Simulation summary

With r2SCAN+rVV10, we obtain for VNi₃(101) on an aluminum arsenide (110) substrate, fit 2 a shortest interatomic distance across the interface of 2.28 Å and an interfacial dipole shift of 0.115 eV.
Calculations on the silver(100)/1L zirconium disulfide junction with r2SCAN+rVV10 yield an unrelaxed separation energy per unit area of 0.886 J/m², an interlayer spacing at the contact of 2.43 Å, a work function Φ of the contact of 4.34 eV and a vacuum level shift on adding the 2D layer of 0.898 eV.
Calculations on ZrSe2 on PtSSe with r2SCAN+rVV10 with HSE06 band edges yield a conduction-band offset (ZrSe₂ minus PtSSe) of -0.963 eV.
Calculations on potassium zinc fluoride (100) on top of lanthanum oxytelluride (102) with r2SCAN+rVV10 with HSE06 band edges yield a valence-band offset (KZnF₃ minus La₂O₂Te) of -3.93 eV and a conduction-band offset (KZnF₃ minus La₂O₂Te) of -0.174 eV.
With r2SCAN with HSE06 band edges, we obtain for MoN on Ge(110) (remark: this method failed a lab check: a barrier's change between two nitrides or other such compounds on Si or Ge) an n-type Schottky barrier height of 0.625 eV and a p-type Schottky barrier height of 0.0277 eV.
With r2SCAN+rVV10 with HSE06 band edges, we obtain for the magnesium bromide/tin selenide vdW heterojunction (remark: this method failed a lab check: barrier for holes) a valence-band offset (SnSe minus MgBr₂) of 3.42 eV.
With r2SCAN+rVV10 with HSE06 band edges, we obtain for La₂BiO₂(101) deposited on cubic germanium telluride (111) (remark: this method failed a lab check: a barrier's change between two metals on one substrate) an n-type Schottky barrier height of -0.124 eV and a p-type Schottky barrier height of 0.405 eV.
With r2SCAN+rVV10, we obtain for AlInN₂(110) [wurtzite (10-10)] on a bismuth oxyselenide (112) substrate a separation work of 1.81 J/m², a shortest interatomic distance across the interface of 1.85 Å and an interfacial dipole shift of 0.371 eV.
Calculations on HgCdTe₂(001) [zincblende (100)] on a Bi₂OS₂(001) substrate with r2SCAN+rVV10 yield a separation work of 0.310 J/m², a shortest interatomic distance across the interface of 3.07 Å and an interfacial dipole shift of 0.152 eV.
Calculations on I-42d AgAlS2(101) on Pm-3m BaSnO3(110), fit 2 with r2SCAN+rVV10 with HSE06 band edges yield a valence-band offset (AgAlS₂ minus BaSnO₃) of 2.15 eV and a conduction-band offset (AgAlS₂ minus BaSnO₃) of 2.76 eV.
Calculations on NdRhO₃(001) on top of magnesium oxide (100) with r2SCAN+rVV10 with HSE06 band edges (remark: 4f levels left out) yield a valence-band offset (NdRhO₃ minus MgO) of 0.580 eV and a conduction-band offset (NdRhO₃ minus MgO) of -3.85 eV.
Calculations on the β-Ga₀.₅Al₁.₅O₃–β-Al₁.₅In₀.₂₅Ga₀.₂₅O₃ heterointerface, (2̄01) orientation, at the in-plane lattice constant of β-AlGaO₃ with a dielectric-dependent hybrid + spin-orbit coupling yield a conduction-band offset (β-Al1.5In0.25Ga0.25O3 minus β-Ga0.5Al1.5O3) of -0.255 eV, a calculated band gap Eg of β-Ga0.5Al1.5O3 of 6.93 eV and a calculated band gap Eg of β-Al₁.₅In₀.₂₅Ga₀.₂₅O₃ of 6.39 eV.
Calculations on MgAu(110) on a cobalt disilicide (111) substrate with r2SCAN+rVV10 yield a separation work of 2.28 J/m², a shortest interatomic distance across the interface of 2.42 Å and a CPD of -1.05 eV.
Calculations on AlSb/In0.625Al0.375As on GaAs0.25Sb0.75(110) with HSE06 + spin-orbit coupling yield a conduction-band offset (In₀.₆₂₅Al₀.₃₇₅As minus AlSb) of -0.636 eV, a valence-band offset (AlSb minus In₀.₆₂₅Al₀.₃₇₅As) of 0.571 eV, a calculated band gap Eg of AlSb of 1.04 eV and a calculated band gap Eg of In₀.₆₂₅Al₀.₃₇₅As of 0.971 eV.
With r2SCAN+rVV10, we obtain for Ibam SiSe2(110) on P4/mbm KAlF4(001) a separation work of 0.182 J/m², a shortest interatomic distance across the interface of 2.86 Å and an interfacial dipole shift of 0.496 eV.
With r2SCAN, we obtain for Al₆LiTi in No. 225 a total magnetic moment per atom of 0.00 μ_B/atom.